With HSE06+D3(BJ), we obtain for Zr2TiSnS6Se2 [Cm] (remark: doubtful: the cell and its end members may not have kept one structure) an energy of mixing from ZrTiS3Se and ZrSnS3Se in the P3m1 structure of 28.43 meV/atom.